Sn2Pd2NbSc [R3m] was studied in AMSET without the carriers' screening of phonons (r²SCAN's bands fitted to HSE06's, with spin-orbit coupling), where its mobility of holes at 600 K by AMSET equals 35 cm²/(V s), its peak power factor with holes at 600 K by AMSET equals 51.7 μW/(cm K²), its Seebeck coefficient with 10¹⁹ holes per cm³ at 600 K by AMSET equals 468 μV/K, its peak figure of merit with holes at 600 K for an assumed lattice equals 1.32, its mobility of holes at 600 K by AMSET along the second-best axis equals 51 cm²/(V s) and its rate at which polar phonons scatter holes in the pure crystal at 600 K equals 35.2 per ps. Within AMSET without the carriers' screening of phonons (r²SCAN's bands fitted to HSE06's, with spin-orbit coupling), Bi2Sr4O [I4mm] is found to have a mobility of holes at 600 K by AMSET of 22 cm²/(V s), a peak power factor with holes at 600 K by AMSET of 5.4 μW/(cm K²), a Seebeck coefficient with 10¹⁹ holes per cm³ at 600 K by AMSET of 293 μV/K, a peak figure of merit with holes at 600 K for an assumed lattice of 0.25, a mobility of holes at 600 K by AMSET along the second-best axis of 30 cm²/(V s) and a rate at which polar phonons scatter holes in the pure crystal at 600 K of 227.4 per ps. Within AMSET without the carriers' screening of phonons (r²SCAN's bands fitted to HSE06's, with spin-orbit coupling), Tl2P2S6 [Immm] is found to have a mobility of holes at 600 K by AMSET of 1 cm²/(V s), a peak power factor with holes at 600 K by AMSET of 3.2 μW/(cm K²), a Seebeck coefficient with 10¹⁹ holes per cm³ at 600 K by AMSET of 554 μV/K, a peak figure of merit with holes at 600 K for an assumed lattice of 0.18, a mobility of holes at 600 K by AMSET along the second-best axis of 0.0 cm²/(V s) and a rate at which polar phonons scatter holes in the pure crystal at 600 K of 979.4 per ps. Within AMSET without the carriers' screening of phonons (r²SCAN's bands fitted to HSE06's, with spin-orbit coupling), CdBe2Se3 [Fdd2] is found to have a mobility of holes at 600 K by AMSET of 15 cm²/(V s), a peak power factor with holes at 600 K by AMSET of 6.4 μW/(cm K²), a Seebeck coefficient with 10¹⁹ holes per cm³ at 600 K by AMSET of 377 μV/K, a peak figure of merit with holes at 600 K for an assumed lattice of 0.31, a mobility of holes at 600 K by AMSET along the second-best axis of 14 cm²/(V s) and a rate at which polar phonons scatter holes in the pure crystal at 600 K of 137.9 per ps. Within AMSET without the carriers' screening of phonons (r²SCAN's bands fitted to HSE06's, with spin-orbit coupling), tetragonal copper(I) sulfide is found to have a mobility of holes at 600 K by AMSET of 8 cm²/(V s), a peak power factor with holes at 600 K by AMSET of 43.8 μW/(cm K²), a Seebeck coefficient with 10¹⁹ holes per cm³ at 600 K by AMSET of 609 μV/K, a peak figure of merit with holes at 600 K for an assumed lattice of 1.38, a mobility of holes at 600 K by AMSET along the second-best axis of 8 cm²/(V s) and a rate at which polar phonons scatter holes in the pure crystal at 600 K of 77.6 per ps. In2Se3 [Cc] (temperature: 600, bands: hse06, carriers: holes, doping: 19) was studied in AMSET without the carriers' screening of phonons (r²SCAN's bands fitted to HSE06's, with spin-orbit coupling), where its mobility of holes at 600 K by AMSET equals 6 cm²/(V s), its mobility of holes at 600 K by AMSET along the second-best axis equals 3 cm²/(V s), its share of polar phonons in the pure crystal's scattering of holes at 600 K equals 90 %, its rate at which polar phonons scatter holes in the pure crystal at 600 K equals 270.4 per ps, its mobility with 10¹⁹ holes per cm³ at 600 K by AMSET equals 6 cm²/(V s) and its conductivity with 10¹⁹ holes per cm³ at 600 K by AMSET equals 9 S/cm. Zn3Te2Se [Cc] was studied in AMSET without the carriers' screening of phonons (r²SCAN's bands fitted to HSE06's, with spin-orbit coupling), where its mobility of holes at 600 K by AMSET equals 28 cm²/(V s), its peak power factor with holes at 600 K by AMSET equals 13.0 μW/(cm K²), its Seebeck coefficient with 10¹⁹ holes per cm³ at 600 K by AMSET equals 377 μV/K, its peak figure of merit with holes at 600 K for an assumed lattice equals 0.53, its mobility of holes at 600 K by AMSET along the second-best axis equals 26 cm²/(V s) and its rate at which polar phonons scatter holes in the pure crystal at 600 K equals 101.6 per ps. lead hexathiohypodiphosphate [P21/c] was studied in AMSET without the carriers' screening of phonons (r²SCAN's bands fitted to HSE06's, with spin-orbit coupling), where its mobility of holes at 600 K by AMSET equals 1 cm²/(V s), its peak power factor with holes at 600 K by AMSET equals 2.9 μW/(cm K²), its Seebeck coefficient with 10¹⁹ holes per cm³ at 600 K by AMSET equals 506 μV/K, its peak figure of merit with holes at 600 K for an assumed lattice equals 0.17, its mobility of holes at 600 K by AMSET along the second-best axis equals 1 cm²/(V s) and its rate at which polar phonons scatter holes in the pure crystal at 600 K equals 696.0 per ps.